Within r²SCAN, ZnPt2Ni (P4/mmm) is found to have a bulk elastic modulus of 213 GPa.

Al5Si18C20PN4 (001) (Pm) was studied in r²SCAN (remark: may be polar), where its specific surface energy equals 3.50 J/m^2.

Within r²SCAN, Ag2Y5 (310) (C2/c) is found to have a work function Φ of 3.27 eV.

Within r2SCAN, against HSE06's band edges, a Mg-site vacancy in Zn2Mg4As3N9 (Cmc21) is found to have a donor energy level below the bottom of the conduction band of 2.68 eV, an acceptor transition level relative to the valence band maximum of 1.73 eV and a deepest defect energy level (above the VBM or below the CBM, whichever is closer) of 1.73 eV.

Mg3WO6 (Pa-3) was studied in r²SCAN, where its formation energy equals -2.71 eV atom⁻¹.

W8Sr24PN31 (Cm) was studied in r2SCANh, where its average volume per atom equals 19.7 A^3/atom.

A neutral Au-site vacancy in AuCuSc2 (Fm-3m) (gold-rich environment) was studied in r²SCAN, where its ΔE_f equals 2.47 eV.

Within r2SCAN+U, olivine MnMgGeO4 is found to have a rigidity modulus of 56 GPa and an E of 146 GPa.

Within the study of adsorption in HSE06+D4 (starting from r2SCAN's structures), the (001) surface of CuAg5Zn4Ga2 (Pmm2) is found to have a H adsorption energy (HSE06+D4) of 0.02 eV, an adsorption energy E_ads of CO calculated using HSE06 with the D4 dispersion correction of -0.69 eV and a HSE06+D4 adsorption energy difference ΔE_H* − ΔE_CO* of 0.71 eV.

Within r²SCAN, NaBa4Lu3H6O6 (P21/c) is found to have an average volume per atom of 15.9 A^3/atom.

srilankite Ti2ZrO6 was studied in r²SCAN, where its average volume per atom equals 10.5 A^3/atom.

Within PET-MAD corrected by r2SCAN+rVV10, by classical dynamics, Na5WSbSe8 (P-4) (element: Na, temperature: 600, vacancies: 2) is found to have a log₁₀ D_tr of Na (or upper bound) at 600 K for a vacancy fraction of 2% on its sublattice (classical MD, DFT-corrected potential) of -4.96 cm²/s, a log₁₀ of the 600 K Na ionic conductivity σ (Na vacancy fraction 2%, may be an upper limit) of -0.17 log₁₀ of S/cm and an activation energy of sodium self-diffusion with 2% vacancies on the sodium sublattice from molecular dynamics with a DFT-corrected interatomic potential of 0.14 eV.

Within r2SCAN+rVV10, Rb2LuScO4 (C2/m) is found to have a density ρ of 6.16 g cm⁻³, a decomposition energy ΔE_d (compound minus competing phases) of 12 meV per atom and a cohesive energy of the solid of 5.71 eV atom⁻¹.

Ag2SeO4 (Fddd) was studied in HSE06, where its theoretical smallest direct gap equals 2.52 eV, its theoretical band gap including spin-orbit coupling equals 2.36 eV, its density ρ equals 5.56 g cm⁻³ and its decomposition energy ΔE_d (compound minus competing phases) equals -67 meV per atom.

Within r2SCAN+rVV10, ErHoB8 (Cmmm) is found to have a rigidity modulus of 150 GPa and an E of 355 GPa.

Within r²SCAN, thortveitite-type Sc2Ge2O7 is found to have a rigidity modulus of 61 GPa and an E of 161 GPa.

OsGaPdAsTe2 (P21/c) was studied in r2SCAN+rVV10, where its average volume per atom equals 20.3 A^3/atom.

Ga4Zr3O12 (C2/m) was studied in HSE06, where its average volume per atom equals 12.2 A^3/atom.

AlSi2O5F (P-1) was studied in r2SCAN+rVV10, where its theoretical band gap equals 6.91 eV.

Within r2SCAN+U, RhFe3Zn2O8 (Cm) is found to have a rigidity modulus of 65 GPa and an E of 176 GPa.

Within RPBE, Mn2P (210) (Pnma) is found to have a RPBE E_ads(N2, molecular) of -0.58 eV.

As measured, RbClO4 (orthorhombic, Pnma) has a density of 3.014 g/cm³ (single crystal). RbClO4 (P63mc) was studied in r2SCAN+rVV10, where its density ρ equals 2.69 g cm⁻³, its decomposition energy ΔE_d (compound minus competing phases) equals 93 meV per atom and its cohesive energy of the solid equals 2.94 eV atom⁻¹.

RhBiSe (P213) was studied in r2SCAN+rVV10, where its rigidity modulus equals 64 GPa and its E equals 163 GPa.

Within r2SCAN+rVV10, BaMg3CrO12P2 (P-3) is found to have a bulk elastic modulus of 67 GPa.

Within r²SCAN, Ta2TiO3 (P4/mmm) is found to have an average volume per atom of 12.0 A^3/atom.

Within r²SCAN, AlZnCdAsSe2 (P2) is found to have a formation energy of -0.70 eV atom⁻¹.

TlBi7Ga16O36 (Pm) was studied in r2SCANh, where its magnetic moment equals 0.00 μB/atom.

Within the study of adsorption in HSE06 (starting from r2SCAN+rVV10's structures), the (11-20) surface of Na2Ca2SiTe (R-3m) (slab: large) is found to have a HSE06 adsorption energy of H of -0.33 eV.

Within r²SCAN, a neutral S-site vacancy in Ca9Ge2S8 (Cm) is found to have a M_tot(with vacancy) − M_tot(pristine) of 0.00 μ_B.

Hf3O3N2 (Cmcm) (start: r²SCAN) was studied in G₀W₀@r2SCAN, where its G0W0-corrected r2SCAN minimum direct band gap equals 5.18 eV and its difference between the direct and fundamental band gaps (G0W0 from r2SCAN) equals 0.18 eV.

Hf3Sc4O12 (R3) was studied in HSE06, where its theoretical band gap equals 6.00 eV.

Within PBEsol, Zr2Sc3CsN6 (P-3m1) is found to have a bulk elastic modulus of 165 GPa.